r²SCAN run on SrLa2Te4 [I-42d, tetragonal] finished: bulk modulus = 45 GPa
r²SCAN run on V2NiCu [Ama2, orthorhombic] finished: density = 7.61 g/cm³, cohesive energy = 4.45 eV/atom, states at Fermi level = 0.869 per eV per atom
r²SCAN run on SmAgUO5 [R-3m, rhombohedral] finished: volume = 12.9 Å³ per atom
r²SCAN run on Hf2MnCo(110) slab [P4/mmm, tetragonal] finished: surface energy = 2.02 J/m²
r²SCAN run on KSiON [Ima2, orthorhombic] finished: shear modulus = 63 GPa, Young's modulus = 158 GPa
r2SCAN+rVV10 run on TcClF3 [Cmm2, orthorhombic] finished: net moment = 0.00 μB per atom
r²SCAN run on MgIn2SiN4 [P2_1/c, monoclinic] finished: volume = 13.2 Å³ per atom
r²SCAN run on ordered Rb0.25K0.5Li0.25Ge0.5Si0.5(013) slab [Pnma, orthorhombic] finished: surface energy = 0.35 J/m²